Within r2SCAN, KSr7Al4Nb4O24 (space group P-43m) is found to have a mass per unit volume of 5.32 g/cm³, an atomization energy per atom of 6.22 eV atom⁻¹ and a DOS(EF) of 0.307 per eV per atom.